1. (101) surface of α-cristobalite SiO₂ with 4.9 Q³ silanols per nm², reaction O-GeH3* + H2O → O-GeH2(OH)* + H2 (co-reactant's ligand exchange; following O-H* + Ge2H6 → O-GeH3* + GeH4; the grafted Ge is bonded to one O of the surface; GeH3 = germyl), 1.63 nm² supercell: transition-state theory on rev-vdW-DF2//r²SCAN+rVV10 (remark: r2SCAN+rVV10 missed its lab check on barriers) log10 of the rate constant of crossing the barrier in s⁻¹ (from the adsorbed state, 300 °C) -3.4, log10 of the rate constant of crossing the barrier in s⁻¹ (from the adsorbed state, 400 °C) -1.5
2. fluorinated monoclinic HfO₂(001) surface with 7.6 bridging F atoms per nm², C atom (bonded to 2 H and C) of intact adsorbed C2H4, 0.95 nm⁻² coverage: HSE06 ΔSCF on r²SCAN+rVV10 geometries (remark: its lab check passed, but had no case like this; one of several forms of this termination; the surface is metastable, as it has a lower form) core-level C 1s binding energy (from the vacuum level of the adsorbate-free surface, calibrated to one measured line) 290.80 eV